Calculated properties

[r2SCAN] tetragonal AuPd₂Ti in P4/mmm: ε_2^inter(0.5 eV) = 13, ε_2^inter(0.75 eV) = 23, ε_2^inter(1 eV) = 20, ε_2^inter(1.25 eV) = 22, ε_2^inter(1.5 eV) = 24, ε_2^inter(2 eV) = 30